| Compound | Space group | Case | Method | Remark | Result |
|---|---|---|---|---|---|
| AISe (AgInSe2) | P3m1 | (11-20) slab, film thickness 4.3 Å | r²SCAN | - | γ_surf 0.20 J m-2 |
| Mg3VO4 | Cmmm | Cr substituting for V, 1 in 4 | r²SCAN | - | net spin magnetisation per cell 1 μ_B; largest local spin magnetic moment μ_spin 3.301 μ_B |
| IrRhPd intermetallic | P-3m1 | - | PBEsol | without LO-TO splitting | highest-frequency Γ mode without LO–TO splitting 239 cm⁻¹ |
| TiMo3N4 (titanium molybdenum nitride) | P63/mmc | O-on-N substitution (next to 6 Mo), on 1 of 16 sublattice sites | r²SCAN | - | substitutional energy -1.33 eV |